Calculated properties

## ZnGeN2 in R3m, (11-20) surface, 8.0 Å film
DFT-r2SCAN results
VBM depth below vacuum: 5.55 eV

## MgSnGe2O6 in R3, sheet, 1 layer
rVV10 results
remark: doubtful
VBM depth below vacuum: 5.93 eV